Simulation summary

| Formula | Symmetry | Case | experiment | Method | Remark | Result |
|---|---|---|---|---|---|---|
| ZrNbBi | I4/mmm | - | - | GGA-PBEsol | - | volume 22 Å3/atom |
| barium phosphide (BaP$_3$) | C2/m, no. 12 | - | - | GGA-PBEsol | - | minimum optical phonon frequency ω$_{min}$ at the Γ point (imaginary modes negative) 64.65 cm⁻¹ |
| intermetallic HfTiNi$_4$ | F-43m, no. 216 | - | - | r²SCAN | - | density of states within about 0.4 eV of the Fermi energy 1.017 states/eV per atom |
| In$_2$Al$_4$P$_3$As$_3$ | P3m1, no. 156 | +2% biaxial strain in the (0001) plane | - | GGA-PBEsol | without LO-TO splitting | highest phonon wavenumber at q = 0 (without LO–TO splitting) 441 cm⁻¹ |
| AgGa3P2Se2 | P-4m2 | - | - | GGA-PBEsol | - | harmonic mean of the directional hole effective masses 0.186 m0; Voigt–Reuss–Hill shear modulus 30.27 GPa; E$_{Hill}$ 79.54 GPa; elastic constant C$_{11}$ 123.3 GPa; elastic constant C$_{12}$ 31.07 GPa |
| intermetallic NiAl$_5$ | C2/m, no. 12 | - | - | EAM (force field) | - | volume 16 Å3/atom |
| Hg$_2$Zn$_4$S$_5$Se | R3m, no. 160 | +2% biaxial strain in the (0001) plane, other dimensions held | - | r2SCAN+D3(BJ)+SOC | - | calculated E$_g$^dir 0.872 eV |
| intermetallic TaCu$_2$ | P6/mmm, no. 191 | - | - | MACE-MPA-0 (machine-learned potential) | - | elastic constant C$_{44}$ 45.51 GPa; isotropic Poisson ratio (VRH) 0.342; aggregate compressional wave velocity V$_P$ 4.784 km/s; v$_t$ (polycrystal) 2.342 km/s; Debye temperature from elastic wave velocities 325.8 K |
| lanthanum nitride (La$_2$N) | P-3m1, no. 164 | - | - | r2SCAN+rVV10 | - | density of states within about 0.2 eV of the Fermi energy 0.817 states/eV per atom; average band velocity magnitude at E$_F$ 3.532 10⁵ m/s |
| Ti4Zr4BiSb3 | Amm2 | - | - | SOGGA | - | formation energy per atom -0.5 eV/atom |
| CaMnCl6 | C2 | - | - | TASK | - | largest on-site spin moment 3.376 Bohr magnetons |
| silver gallium sulfide (AgGaS$_2$) | P3m1, no. 156 | - | AgGaS2 (I-42d): band gap = 2.6 eV | DD-RSH-CAM | - | calculated E$_g$^dir 2.327 eV |
| CaSb$_2$TiO$_6$ | R3, no. 146 | - | - | r²SCAN | without LO-TO splitting | highest phonon wavenumber at q = 0 (without LO–TO splitting) 722 cm⁻¹ |
| Hg2Mn2S3Te | Pm | - | - | MACE-MPA-0 (machine-learned potential) | - | formation energy per atom -0.2 eV/atom |
| intermetallic BaPdAgIn | R3m, no. 160 | - | - | GGA-PBEsol | - | B$_0$ 48 GPa |
| lead germanide (Pb$_3$Ge$_{11}$) | R3m, no. 160 | - | - | GGA-PBEsol | - | elastic constant C$_{33}$ 101.2 GPa; elastic constant C$_{44}$ 25.73 GPa; isotropic Poisson ratio (VRH) 0.274; aggregate compressional wave velocity V$_P$ 3.768 km/s; v$_t$ (polycrystal) 2.103 km/s; Debye temperature from elastic wave velocities 233.9 K |
| Sr$_3$SSe$_2$ | P-3m1, no. 164 | - | - | r²SCAN | - | formation energy per atom -2.4 eV/atom |
| intermetallic Ta$_2$MoPd | Fm-3m, no. 225 | - | - | GGA-PBEsol | - | formation energy per atom -0.1 eV/atom |
| intermetallic ZrTaWMo | Pm, no. 6 | - | - | PET-OMat-S (machine-learned potential) | - | B$_0$ 180 GPa |
| Cu$_2$CdPbS$_2$Se$_2$ | C2, no. 5 | +3.6% shear strain between [010] and [100] | - | HSE03 | - | energy difference ΔE with respect to the unstrained lattice 3.046 meV atom⁻¹; shear stress component 1.133 GPa |
| CdGa$_2$Se$_2$Te$_2$ | C2, no. 5 | - | - | r²SCAN | - | lattice parameter along the a axis 8.396 angstrom; unit cell dimension b 11.26 angstrom; c-axis length 5.983 angstrom; crystal density 5.354 g/cm3; mean NN distance 2.526 angstrom; conventional unit-cell parameter β 133.1 degrees |
| Cd2HgZnSe2S2 | Pmm2 | - | - | r²SCAN | doubtful | harmonic mean of the directional hole effective masses 0.245 m0 |
| Pb2TeBr2 | R-3m | - | - | HSE06 | - | calculated E$_g$^dir 2.278 eV |
| La2Zr2O5S2 | I4/mmm | at 6 GPa | - | r2SCANh+SOC | - | calculated E$_g$^dir 3.125 eV |